First-principles data

Calculations on the cesium zinc scandium oxide CsZn2ScO4 (P6_3/mmc, #194) (temperature: 300) with Boltzmann equation in PET-MAD, on a structure that the potential relaxed and DFT didn't yield a mean lattice thermal conductivity at 300 K by the Boltzmann equation in a learned potential of 8.84 W/(m K), a lattice thermal conductivity in its best direction at 300 K by the Boltzmann equation in a learned potential of 9.29 W/(m K), a lattice thermal conductivity in its worst direction at 300 K by the Boltzmann equation in a learned potential of 7.93 W/(m K), a ratio of the best direction's lattice thermal conductivity to the worst's at 300 K by the Boltzmann equation in a learned potential of 1.17, a mean lattice thermal conductivity with one isotope of each element at 300 K by the Boltzmann equation in a learned potential of 8.94 W/(m K) and a mean width of the phonons, as a share of their frequency, at 300 K by the Boltzmann equation in a learned potential of 2.54 %.
With Boltzmann equation in PET-MAD, on a structure that the potential relaxed and DFT didn't, we obtain for the cesium copper oxide CsCuO (I4_1/acd, #142) (temperature: 300) a mean lattice thermal conductivity at 300 K by the Boltzmann equation in a learned potential of 0.52 W/(m K), a lattice thermal conductivity in its best direction at 300 K by the Boltzmann equation in a learned potential of 0.66 W/(m K), a lattice thermal conductivity in its worst direction at 300 K by the Boltzmann equation in a learned potential of 0.45 W/(m K), a ratio of the best direction's lattice thermal conductivity to the worst's at 300 K by the Boltzmann equation in a learned potential of 1.48, a mean lattice thermal conductivity with one isotope of each element at 300 K by the Boltzmann equation in a learned potential of 0.52 W/(m K) and a mean width of the phonons, as a share of their frequency, at 300 K by the Boltzmann equation in a learned potential of 7.82 %.
Calculations on the aluminum iridium sulfide AlIr3S6 (R3, #146) (temperature: 300) with Boltzmann equation in PET-MAD, on a structure that the potential relaxed and DFT didn't yield a mean lattice thermal conductivity at 300 K by the Boltzmann equation in a learned potential of 14.96 W/(m K), a lattice thermal conductivity in its best direction at 300 K by the Boltzmann equation in a learned potential of 15.44 W/(m K), a lattice thermal conductivity in its worst direction at 300 K by the Boltzmann equation in a learned potential of 13.99 W/(m K), a ratio of the best direction's lattice thermal conductivity to the worst's at 300 K by the Boltzmann equation in a learned potential of 1.10, a mean lattice thermal conductivity with one isotope of each element at 300 K by the Boltzmann equation in a learned potential of 15.05 W/(m K) and a mean width of the phonons, as a share of their frequency, at 300 K by the Boltzmann equation in a learned potential of 0.60 %.
Calculations on Ag2Be4AuAl3O10 (P-3m1, #164) (temperature: 300) with Boltzmann equation in PET-MAD, on a structure that the potential relaxed and DFT didn't yield a mean lattice thermal conductivity at 300 K by the Boltzmann equation in a learned potential of 51.30 W/(m K), a mean lattice thermal conductivity with one isotope of each element at 300 K by the Boltzmann equation in a learned potential of 54.43 W/(m K), a mean width of the phonons, as a share of their frequency, at 300 K by the Boltzmann equation in a learned potential of 0.58 %, a share of the lattice thermal conductivity that is tunnelling between modes at 300 K by the Boltzmann equation in a learned potential of 0.73 %, a share of the heat-carrying phonons' scattering that is by four-phonon collisions at 300 K by the Boltzmann equation in a learned potential of 4.3 % and a free path beyond which half of the heat is carried at 300 K by the Boltzmann equation in a learned potential of 40.8 nm.
Calculations on the aluminum niobium oxide AlNbO3 (Pmn2_1, #31) (temperature: 300) with Boltzmann equation in PET-MAD, on a structure that the potential relaxed and DFT didn't yield a mean lattice thermal conductivity at 300 K by the Boltzmann equation in a learned potential of 40.90 W/(m K), a lattice thermal conductivity in its best direction at 300 K by the Boltzmann equation in a learned potential of 66.13 W/(m K), a lattice thermal conductivity in its worst direction at 300 K by the Boltzmann equation in a learned potential of 7.59 W/(m K), a ratio of the best direction's lattice thermal conductivity to the worst's at 300 K by the Boltzmann equation in a learned potential of 8.72, a mean lattice thermal conductivity with one isotope of each element at 300 K by the Boltzmann equation in a learned potential of 40.95 W/(m K) and a mean width of the phonons, as a share of their frequency, at 300 K by the Boltzmann equation in a learned potential of 0.68 %.
With Boltzmann equation in PET-MAD, on a structure that the potential relaxed and DFT didn't, we obtain for Rb2Pd3Te4 (Fmmm) (temperature: 300) a mean lattice thermal conductivity at 300 K by the Boltzmann equation in a learned potential of 0.42 W/(m K), a lattice thermal conductivity in its best direction at 300 K by the Boltzmann equation in a learned potential of 0.54 W/(m K), a lattice thermal conductivity in its worst direction at 300 K by the Boltzmann equation in a learned potential of 0.20 W/(m K), a ratio of the best direction's lattice thermal conductivity to the worst's at 300 K by the Boltzmann equation in a learned potential of 2.68, a mean lattice thermal conductivity with one isotope of each element at 300 K by the Boltzmann equation in a learned potential of 0.42 W/(m K) and a mean width of the phonons, as a share of their frequency, at 300 K by the Boltzmann equation in a learned potential of 4.80 %.
With Boltzmann equation in PET-MAD, on a structure that the potential relaxed and DFT didn't, we obtain for the zirconium tin oxide ZrSnO4 (P2/m, #10) (temperature: 300, grain: 20) a mean lattice thermal conductivity at 300 K by the Boltzmann equation in a learned potential of 19.06 W/(m K), a lattice thermal conductivity in its best direction at 300 K by the Boltzmann equation in a learned potential of 22.88 W/(m K), a lattice thermal conductivity in its worst direction at 300 K by the Boltzmann equation in a learned potential of 15.92 W/(m K), a ratio of the best direction's lattice thermal conductivity to the worst's at 300 K by the Boltzmann equation in a learned potential of 1.44, a mean lattice thermal conductivity with one isotope of each element at 300 K by the Boltzmann equation in a learned potential of 19.52 W/(m K) and a mean width of the phonons, as a share of their frequency, at 300 K by the Boltzmann equation in a learned potential of 1.42 %.
With Boltzmann equation in PET-MAD, on a structure that the potential relaxed and DFT didn't, we obtain for the lead aluminum titanium oxide PbAl4Ti2O11 (P6_3mc, #186) (temperature: 300) a mean lattice thermal conductivity at 300 K by the Boltzmann equation in a learned potential of 3.33 W/(m K), a lattice thermal conductivity in its best direction at 300 K by the Boltzmann equation in a learned potential of 4.09 W/(m K), a lattice thermal conductivity in its worst direction at 300 K by the Boltzmann equation in a learned potential of 1.81 W/(m K), a ratio of the best direction's lattice thermal conductivity to the worst's at 300 K by the Boltzmann equation in a learned potential of 2.26, a mean lattice thermal conductivity with one isotope of each element at 300 K by the Boltzmann equation in a learned potential of 3.44 W/(m K) and a mean width of the phonons, as a share of their frequency, at 300 K by the Boltzmann equation in a learned potential of 2.53 %.
With Boltzmann equation in PET-MAD, on a structure that the potential relaxed and DFT didn't, we obtain for MgSnB2O6 (R-3, #148) (temperature: 300) a mean lattice thermal conductivity at 300 K by the Boltzmann equation in a learned potential of 13.82 W/(m K), a lattice thermal conductivity in its best direction at 300 K by the Boltzmann equation in a learned potential of 14.93 W/(m K), a lattice thermal conductivity in its worst direction at 300 K by the Boltzmann equation in a learned potential of 11.61 W/(m K), a ratio of the best direction's lattice thermal conductivity to the worst's at 300 K by the Boltzmann equation in a learned potential of 1.29, a mean lattice thermal conductivity with one isotope of each element at 300 K by the Boltzmann equation in a learned potential of 14.43 W/(m K) and a mean width of the phonons, as a share of their frequency, at 300 K by the Boltzmann equation in a learned potential of 0.87 %.
With Boltzmann equation in PET-MAD, on a structure that the potential relaxed and DFT didn't, we obtain for the yttrium platinum oxide Y2Pt2O7 (Fd-3m, #227) (temperature: 300, grain: 50) a mean lattice thermal conductivity at 300 K by the Boltzmann equation in a learned potential of 21.58 W/(m K), a lattice thermal conductivity in its best direction at 300 K by the Boltzmann equation in a learned potential of 21.58 W/(m K), a lattice thermal conductivity in its worst direction at 300 K by the Boltzmann equation in a learned potential of 21.58 W/(m K), a ratio of the best direction's lattice thermal conductivity to the worst's at 300 K by the Boltzmann equation in a learned potential of 1.00, a mean lattice thermal conductivity with one isotope of each element at 300 K by the Boltzmann equation in a learned potential of 21.62 W/(m K) and a mean width of the phonons, as a share of their frequency, at 300 K by the Boltzmann equation in a learned potential of 1.14 %.
With Boltzmann equation in PET-MAD, on a structure that the potential relaxed and DFT didn't, we obtain for BiCuTeSe (Pnma) (temperature: 300) a mean lattice thermal conductivity at 300 K by the Boltzmann equation in a learned potential of 1.42 W/(m K), a lattice thermal conductivity in its best direction at 300 K by the Boltzmann equation in a learned potential of 1.96 W/(m K), a lattice thermal conductivity in its worst direction at 300 K by the Boltzmann equation in a learned potential of 0.80 W/(m K), a ratio of the best direction's lattice thermal conductivity to the worst's at 300 K by the Boltzmann equation in a learned potential of 2.44, a mean lattice thermal conductivity with one isotope of each element at 300 K by the Boltzmann equation in a learned potential of 1.42 W/(m K) and a mean width of the phonons, as a share of their frequency, at 300 K by the Boltzmann equation in a learned potential of 4.21 %.
With Boltzmann equation in PET-OMat, on a structure that the potential relaxed and DFT didn't, we obtain for NiAl2GeO6 (R3) (temperature: 300) a mean lattice thermal conductivity at 300 K by the Boltzmann equation in a learned potential of 13.78 W/(m K), a lattice thermal conductivity in its best direction at 300 K by the Boltzmann equation in a learned potential of 14.14 W/(m K), a lattice thermal conductivity in its worst direction at 300 K by the Boltzmann equation in a learned potential of 13.05 W/(m K), a ratio of the best direction's lattice thermal conductivity to the worst's at 300 K by the Boltzmann equation in a learned potential of 1.08, a mean lattice thermal conductivity with one isotope of each element at 300 K by the Boltzmann equation in a learned potential of 14.03 W/(m K) and a mean width of the phonons, as a share of their frequency, at 300 K by the Boltzmann equation in a learned potential of 1.24 %.
Calculations on the copper scandium selenide CuScSe2 (P-3m1, #164) (temperature: 300) with Boltzmann equation in PET-MAD, on a structure that the potential relaxed and DFT didn't yield a mean lattice thermal conductivity at 300 K by the Boltzmann equation in a learned potential of 2.02 W/(m K), a mean lattice thermal conductivity with one isotope of each element at 300 K by the Boltzmann equation in a learned potential of 2.03 W/(m K), a mean width of the phonons, as a share of their frequency, at 300 K by the Boltzmann equation in a learned potential of 6.02 %, a share of the lattice thermal conductivity that is tunnelling between modes at 300 K by the Boltzmann equation in a learned potential of 7.15 %, a share of the heat-carrying phonons' scattering that is by four-phonon collisions at 300 K by the Boltzmann equation in a learned potential of 9.2 % and a free path beyond which half of the heat is carried at 300 K by the Boltzmann equation in a learned potential of 62.5 nm.
With Boltzmann equation in PET-MAD, on a structure that the potential relaxed and DFT didn't, we obtain for Sr9Pb3Cu6Sn6Sb2Se32 (R3, #146) (temperature: 300) a mean lattice thermal conductivity at 300 K by the Boltzmann equation in a learned potential of 0.33 W/(m K), a lattice thermal conductivity in its best direction at 300 K by the Boltzmann equation in a learned potential of 0.34 W/(m K), a lattice thermal conductivity in its worst direction at 300 K by the Boltzmann equation in a learned potential of 0.33 W/(m K), a ratio of the best direction's lattice thermal conductivity to the worst's at 300 K by the Boltzmann equation in a learned potential of 1.03, a mean lattice thermal conductivity with one isotope of each element at 300 K by the Boltzmann equation in a learned potential of 0.33 W/(m K) and a mean width of the phonons, as a share of their frequency, at 300 K by the Boltzmann equation in a learned potential of 6.68 %.
Calculations on LuBiAl2Mo2O12 (P2_1, #4) (temperature: 300) with Boltzmann equation in PET-MAD, on a structure that the potential relaxed and DFT didn't yield a mean lattice thermal conductivity at 300 K by the Boltzmann equation in a learned potential of 2.92 W/(m K), a mean lattice thermal conductivity with one isotope of each element at 300 K by the Boltzmann equation in a learned potential of 2.93 W/(m K), a mean width of the phonons, as a share of their frequency, at 300 K by the Boltzmann equation in a learned potential of 2.39 %, a share of the lattice thermal conductivity that is tunnelling between modes at 300 K by the Boltzmann equation in a learned potential of 24.88 %, a share of the heat-carrying phonons' scattering that is by four-phonon collisions at 300 K by the Boltzmann equation in a learned potential of 4.7 % and a free path beyond which half of the heat is carried at 300 K by the Boltzmann equation in a learned potential of 21.1 nm.
Calculations on YSi3O (P-3m1, #164) (temperature: 300) with Boltzmann equation in PET-MAD, on a structure that the potential relaxed and DFT didn't yield a mean lattice thermal conductivity at 300 K by the Boltzmann equation in a learned potential of 20.09 W/(m K), a lattice thermal conductivity in its best direction at 300 K by the Boltzmann equation in a learned potential of 25.92 W/(m K), a lattice thermal conductivity in its worst direction at 300 K by the Boltzmann equation in a learned potential of 8.42 W/(m K), a ratio of the best direction's lattice thermal conductivity to the worst's at 300 K by the Boltzmann equation in a learned potential of 3.08, a mean lattice thermal conductivity with one isotope of each element at 300 K by the Boltzmann equation in a learned potential of 20.50 W/(m K) and a mean width of the phonons, as a share of their frequency, at 300 K by the Boltzmann equation in a learned potential of 0.76 %.
With Boltzmann equation in PET-MAD, on a structure that the potential relaxed and DFT didn't, we obtain for the sodium silver copper oxide NaAgCu2O4 (C2/m, #12) (temperature: 300) a mean lattice thermal conductivity at 300 K by the Boltzmann equation in a learned potential of 10.75 W/(m K), a lattice thermal conductivity in its best direction at 300 K by the Boltzmann equation in a learned potential of 26.49 W/(m K), a lattice thermal conductivity in its worst direction at 300 K by the Boltzmann equation in a learned potential of 2.61 W/(m K), a ratio of the best direction's lattice thermal conductivity to the worst's at 300 K by the Boltzmann equation in a learned potential of 10.16, a mean lattice thermal conductivity with one isotope of each element at 300 K by the Boltzmann equation in a learned potential of 10.83 W/(m K) and a mean width of the phonons, as a share of their frequency, at 300 K by the Boltzmann equation in a learned potential of 2.16 %.
With Boltzmann equation in PET-MAD, on a structure that the potential relaxed and DFT didn't, we obtain for the magnesium beryllium cobalt oxide MgBeCo4O8 (F-43m, #216) (temperature: 300) a mean lattice thermal conductivity at 300 K by the Boltzmann equation in a learned potential of 28.52 W/(m K), a lattice thermal conductivity in its best direction at 300 K by the Boltzmann equation in a learned potential of 28.52 W/(m K), a lattice thermal conductivity in its worst direction at 300 K by the Boltzmann equation in a learned potential of 28.52 W/(m K), a ratio of the best direction's lattice thermal conductivity to the worst's at 300 K by the Boltzmann equation in a learned potential of 1.00, a mean lattice thermal conductivity with one isotope of each element at 300 K by the Boltzmann equation in a learned potential of 28.77 W/(m K) and a mean width of the phonons, as a share of their frequency, at 300 K by the Boltzmann equation in a learned potential of 0.60 %.
With Boltzmann equation in PET-MAD, on a structure that the potential relaxed and DFT didn't, we obtain for the scandium indium oxide Sc3InO6 (R3, #146) (temperature: 300) a mean lattice thermal conductivity at 300 K by the Boltzmann equation in a learned potential of 10.06 W/(m K), a lattice thermal conductivity in its best direction at 300 K by the Boltzmann equation in a learned potential of 10.36 W/(m K), a lattice thermal conductivity in its worst direction at 300 K by the Boltzmann equation in a learned potential of 9.91 W/(m K), a ratio of the best direction's lattice thermal conductivity to the worst's at 300 K by the Boltzmann equation in a learned potential of 1.05, a mean lattice thermal conductivity with one isotope of each element at 300 K by the Boltzmann equation in a learned potential of 10.07 W/(m K) and a mean width of the phonons, as a share of their frequency, at 300 K by the Boltzmann equation in a learned potential of 1.61 %.
With Boltzmann equation in PET-MAD, on a structure that the potential relaxed and DFT didn't, we obtain for the magnesium zinc oxide Mg2ZnO3 (P-3m1, #164) (temperature: 300) a mean lattice thermal conductivity at 300 K by the Boltzmann equation in a learned potential of 11.65 W/(m K), a lattice thermal conductivity in its best direction at 300 K by the Boltzmann equation in a learned potential of 13.15 W/(m K), a lattice thermal conductivity in its worst direction at 300 K by the Boltzmann equation in a learned potential of 8.64 W/(m K), a ratio of the best direction's lattice thermal conductivity to the worst's at 300 K by the Boltzmann equation in a learned potential of 1.52, a mean lattice thermal conductivity with one isotope of each element at 300 K by the Boltzmann equation in a learned potential of 12.04 W/(m K) and a mean width of the phonons, as a share of their frequency, at 300 K by the Boltzmann equation in a learned potential of 2.04 %.
Calculations on γ-trizinc diphosphate (temperature: 300) with Boltzmann equation in PET-MAD, on a structure that the potential relaxed and DFT didn't yield a mean lattice thermal conductivity at 300 K by the Boltzmann equation in a learned potential of 1.27 W/(m K), a lattice thermal conductivity in its best direction at 300 K by the Boltzmann equation in a learned potential of 1.56 W/(m K), a lattice thermal conductivity in its worst direction at 300 K by the Boltzmann equation in a learned potential of 0.91 W/(m K), a ratio of the best direction's lattice thermal conductivity to the worst's at 300 K by the Boltzmann equation in a learned potential of 1.70, a mean lattice thermal conductivity with one isotope of each element at 300 K by the Boltzmann equation in a learned potential of 1.27 W/(m K) and a mean width of the phonons, as a share of their frequency, at 300 K by the Boltzmann equation in a learned potential of 5.10 %.
Calculations on the barium copper oxide BaCu2O4 (Fmmm, #69) (temperature: 300) with Boltzmann equation in PET-MAD, on a structure that the potential relaxed and DFT didn't yield a mean lattice thermal conductivity at 300 K by the Boltzmann equation in a learned potential of 11.57 W/(m K), a lattice thermal conductivity in its best direction at 300 K by the Boltzmann equation in a learned potential of 26.13 W/(m K), a lattice thermal conductivity in its worst direction at 300 K by the Boltzmann equation in a learned potential of 3.80 W/(m K), a ratio of the best direction's lattice thermal conductivity to the worst's at 300 K by the Boltzmann equation in a learned potential of 6.88, a mean lattice thermal conductivity with one isotope of each element at 300 K by the Boltzmann equation in a learned potential of 11.73 W/(m K) and a mean width of the phonons, as a share of their frequency, at 300 K by the Boltzmann equation in a learned potential of 1.60 %.
With Boltzmann equation in PET-MAD, on a structure that the potential relaxed and DFT didn't, we obtain for ordered ZnSe0.5S0.5 (P-4m2, #115) (temperature: 300) a mean lattice thermal conductivity at 300 K by the Boltzmann equation in a learned potential of 20.04 W/(m K), a lattice thermal conductivity in its best direction at 300 K by the Boltzmann equation in a learned potential of 20.62 W/(m K), a lattice thermal conductivity in its worst direction at 300 K by the Boltzmann equation in a learned potential of 18.88 W/(m K), a ratio of the best direction's lattice thermal conductivity to the worst's at 300 K by the Boltzmann equation in a learned potential of 1.09, a mean lattice thermal conductivity with one isotope of each element at 300 K by the Boltzmann equation in a learned potential of 21.01 W/(m K) and a mean width of the phonons, as a share of their frequency, at 300 K by the Boltzmann equation in a learned potential of 1.30 %.
With Boltzmann equation in PET-MAD, on a structure that the potential relaxed and DFT didn't, we obtain for MgPt3O6 (Cmmm) (temperature: 300) a mean lattice thermal conductivity at 300 K by the Boltzmann equation in a learned potential of 27.47 W/(m K), a lattice thermal conductivity in its best direction at 300 K by the Boltzmann equation in a learned potential of 36.53 W/(m K), a lattice thermal conductivity in its worst direction at 300 K by the Boltzmann equation in a learned potential of 17.54 W/(m K), a ratio of the best direction's lattice thermal conductivity to the worst's at 300 K by the Boltzmann equation in a learned potential of 2.08, a mean lattice thermal conductivity with one isotope of each element at 300 K by the Boltzmann equation in a learned potential of 27.77 W/(m K) and a mean width of the phonons, as a share of their frequency, at 300 K by the Boltzmann equation in a learned potential of 1.32 %.
Calculations on the calcium platinum tin oxide CaPtSn2O6 (Cmmm, #65) (temperature: 300) with Boltzmann equation in PET-MAD, on a structure that the potential relaxed and DFT didn't (remark: without scattering by electrons) yield a mean lattice thermal conductivity at 300 K by the Boltzmann equation in a learned potential of 18.06 W/(m K), a lattice thermal conductivity in its best direction at 300 K by the Boltzmann equation in a learned potential of 20.80 W/(m K), a lattice thermal conductivity in its worst direction at 300 K by the Boltzmann equation in a learned potential of 15.00 W/(m K), a ratio of the best direction's lattice thermal conductivity to the worst's at 300 K by the Boltzmann equation in a learned potential of 1.39, a mean lattice thermal conductivity with one isotope of each element at 300 K by the Boltzmann equation in a learned potential of 18.36 W/(m K) and a lattice thermal conductivity along a at 300 K by the Boltzmann equation in a learned potential of 18.37 W/(m K).
Calculations on ScSiO2N (C2/m, #12) (temperature: 300, grain: 20) with Boltzmann equation in PET-MAD, on a structure that the potential relaxed and DFT didn't yield a mean lattice thermal conductivity at 300 K by the Boltzmann equation in a learned potential of 18.91 W/(m K), a lattice thermal conductivity in its best direction at 300 K by the Boltzmann equation in a learned potential of 27.44 W/(m K), a lattice thermal conductivity in its worst direction at 300 K by the Boltzmann equation in a learned potential of 9.29 W/(m K), a ratio of the best direction's lattice thermal conductivity to the worst's at 300 K by the Boltzmann equation in a learned potential of 2.95, a mean lattice thermal conductivity with one isotope of each element at 300 K by the Boltzmann equation in a learned potential of 18.98 W/(m K) and a mean width of the phonons, as a share of their frequency, at 300 K by the Boltzmann equation in a learned potential of 0.93 %.
With Boltzmann equation in PET-MAD, on a structure that the potential relaxed and DFT didn't, we obtain for BeInAsTe (Pmm2, #25) (temperature: 300) a mean lattice thermal conductivity at 300 K by the Boltzmann equation in a learned potential of 13.27 W/(m K), a lattice thermal conductivity in its best direction at 300 K by the Boltzmann equation in a learned potential of 17.05 W/(m K), a lattice thermal conductivity in its worst direction at 300 K by the Boltzmann equation in a learned potential of 10.97 W/(m K), a ratio of the best direction's lattice thermal conductivity to the worst's at 300 K by the Boltzmann equation in a learned potential of 1.55, a mean lattice thermal conductivity with one isotope of each element at 300 K by the Boltzmann equation in a learned potential of 13.85 W/(m K) and a mean width of the phonons, as a share of their frequency, at 300 K by the Boltzmann equation in a learned potential of 0.67 %.
Calculations on SnGe2O6 (P-31m) (temperature: 300) with Boltzmann equation in PET-MAD, on a structure that the potential relaxed and DFT didn't yield a mean lattice thermal conductivity at 300 K by the Boltzmann equation in a learned potential of 28.94 W/(m K), a lattice thermal conductivity in its best direction at 300 K by the Boltzmann equation in a learned potential of 29.79 W/(m K), a lattice thermal conductivity in its worst direction at 300 K by the Boltzmann equation in a learned potential of 28.51 W/(m K), a ratio of the best direction's lattice thermal conductivity to the worst's at 300 K by the Boltzmann equation in a learned potential of 1.04, a mean lattice thermal conductivity with one isotope of each element at 300 K by the Boltzmann equation in a learned potential of 30.14 W/(m K) and a mean width of the phonons, as a share of their frequency, at 300 K by the Boltzmann equation in a learned potential of 0.84 %.
With Boltzmann equation in PET-MAD, on a structure that the potential relaxed and DFT didn't, we obtain for Be4TeO7 (P6_3mc, #186) (temperature: 300) a mean lattice thermal conductivity at 300 K by the Boltzmann equation in a learned potential of 56.62 W/(m K), a lattice thermal conductivity in its best direction at 300 K by the Boltzmann equation in a learned potential of 60.76 W/(m K), a lattice thermal conductivity in its worst direction at 300 K by the Boltzmann equation in a learned potential of 48.34 W/(m K), a ratio of the best direction's lattice thermal conductivity to the worst's at 300 K by the Boltzmann equation in a learned potential of 1.26, a mean lattice thermal conductivity with one isotope of each element at 300 K by the Boltzmann equation in a learned potential of 60.34 W/(m K) and a mean width of the phonons, as a share of their frequency, at 300 K by the Boltzmann equation in a learned potential of 0.33 %.
With Boltzmann equation in PET-MAD, on a structure that the potential relaxed and DFT didn't, we obtain for Fe2TiGe (Fm-3m) (temperature: 300) a mean lattice thermal conductivity at 300 K by the Boltzmann equation in a learned potential of 53.36 W/(m K), a lattice thermal conductivity in its best direction at 300 K by the Boltzmann equation in a learned potential of 53.36 W/(m K), a lattice thermal conductivity in its worst direction at 300 K by the Boltzmann equation in a learned potential of 53.36 W/(m K), a ratio of the best direction's lattice thermal conductivity to the worst's at 300 K by the Boltzmann equation in a learned potential of 1.00, a mean lattice thermal conductivity with one isotope of each element at 300 K by the Boltzmann equation in a learned potential of 69.52 W/(m K) and a mean width of the phonons, as a share of their frequency, at 300 K by the Boltzmann equation in a learned potential of 0.16 %.
With Boltzmann equation in PET-MAD, on a structure that the potential relaxed and DFT didn't, we obtain for zirconium(II) chloride (ZrCl2) (P6_3/mmc, #194) (temperature: 300) a mean lattice thermal conductivity at 300 K by the Boltzmann equation in a learned potential of 23.18 W/(m K), a lattice thermal conductivity in its best direction at 300 K by the Boltzmann equation in a learned potential of 34.30 W/(m K), a lattice thermal conductivity in its worst direction at 300 K by the Boltzmann equation in a learned potential of 0.93 W/(m K), a ratio of the best direction's lattice thermal conductivity to the worst's at 300 K by the Boltzmann equation in a learned potential of 36.84, a mean lattice thermal conductivity with one isotope of each element at 300 K by the Boltzmann equation in a learned potential of 25.49 W/(m K) and a mean width of the phonons, as a share of their frequency, at 300 K by the Boltzmann equation in a learned potential of 0.60 %.
With Boltzmann equation in PET-MAD, on a structure that the potential relaxed and DFT didn't, we obtain for LiAlSiTe4 (Pm, #6) (temperature: 300) a mean lattice thermal conductivity at 300 K by the Boltzmann equation in a learned potential of 6.34 W/(m K), a lattice thermal conductivity in its best direction at 300 K by the Boltzmann equation in a learned potential of 10.49 W/(m K), a lattice thermal conductivity in its worst direction at 300 K by the Boltzmann equation in a learned potential of 1.65 W/(m K), a ratio of the best direction's lattice thermal conductivity to the worst's at 300 K by the Boltzmann equation in a learned potential of 6.38, a mean lattice thermal conductivity with one isotope of each element at 300 K by the Boltzmann equation in a learned potential of 6.65 W/(m K) and a mean width of the phonons, as a share of their frequency, at 300 K by the Boltzmann equation in a learned potential of 0.90 %.